DFT results

## Rb2MgI4 in I4/mmm
r2SCAN results
remark: doubtful
average electron effective mass: 0.68 mₑ

## La2RhAu in R3m
r2SCAN results
formation energy per atom: -0.8 eV atom⁻¹

## Ti2RuNiAl2 in P-6m2
SevenNet-l3i5 (machine-learned potential) results
elastic stiffness c44: 18.02 GPa
Poisson's ratio (Voigt–Reuss–Hill average): 0.448
vL (polycrystal): 5.549 km/s
aggregate shear-wave velocity VS: 1.711 km/s
Debye temperature (elastic): 238.4 K

## TiW3CN3 in P-6m2
r2SCAN results
ab-plane electron-phonon resistivity at 300 K: 20.18 μΩ-cm
phonon-limited resistivity along the c axis at 300 K: 13.93 μΩ-cm
dimensionless electron–phonon coupling λel-ph: 0.230
electron mean free path λ (300 K): 10.84 nm